{"formula": "monoclinic CdZn6O7", "sg": "#12", "case": "N_O defect (site 1 of 4), 14.3% N", "xc": "PBE", "a [angstrom]": 10.30, "unit-cell parameter b [angstrom]": 3.069, "length of lattice vector c [angstrom]": 9.519, "avg. dopant–NN distance (6 neighbors) [angstrom]": 2.222, "change in average atomic volume [%]": 0.145}
{"formula": "monoclinic GePb3C3Sn", "sg": "#8", "xc": "PET-OMAD-S (machine-learned potential)", "mean atomic volume [Å³/atom]": 20.5}